Simulation summary

Within r²SCAN, hexagonal Rh₆SrSi₃As in P6̄m2, No. 187 is found to have a resistivity times mean free path along worst axis of 20.3 ×10⁻¹⁶ Ω m².

Within r²SCAN, orthorhombic MnTiHf in Amm2, No. 38 is found to have a resistivity times mean free path along worst axis of 35.6 ×10⁻¹⁶ Ω m² and a spin polarisation of current of 9 %.

tetragonal IrSc₂Ge₂ in P4/mbm, No. 127 was studied in r²SCAN, where its resistivity times mean free path along worst axis equals 21.3 ×10⁻¹⁶ Ω m².

rhombohedral Mn₃TlBr₈ in R3̄m, No. 166 was studied in r2SCAN+U+rVV10, where its resistivity times mean free path along worst axis equals 192 ×10⁻¹⁶ Ω m² and its spin polarisation of current equals 11 %.

Within r²SCAN, Zr4O in R-3 is found to have a resistivity times mean free path along worst axis of 55.6 ×10⁻¹⁶ Ω m².

Within r²SCAN, Sc3Cu2Ga2 in Immm is found to have a resistivity times mean free path along worst axis of 43.4 ×10⁻¹⁶ Ω m² and a spin polarisation of current of 4 %.

tetragonal V₃Ti in P4/nmm, No. 129 was studied in r²SCAN, where its resistivity times mean free path along worst axis equals 32.7 ×10⁻¹⁶ Ω m².

tetragonal AuRh₃Y₄ in P4/mmm, No. 123 was studied in r²SCAN, where its resistivity times mean free path along worst axis equals 15.7 ×10⁻¹⁶ Ω m².

LiAcPt2In in I-4m2 was studied in r²SCAN, where its resistivity times mean free path along worst axis equals 19.6 ×10⁻¹⁶ Ω m².

Within r²SCAN, orthorhombic IrB (iridium monoboride) in Cmcm, No. 63 is found to have a resistivity times mean free path along worst axis of 50.7 ×10⁻¹⁶ Ω m².

tetragonal CuCo₅Sc₂B₂ in P4/mbm, No. 127 was studied in r²SCAN, where its resistivity times mean free path along worst axis equals 37.6 ×10⁻¹⁶ Ω m².

MnGeO in Cm was studied in r²SCAN, where its resistivity times mean free path along worst axis equals 245 ×10⁻¹⁶ Ω m².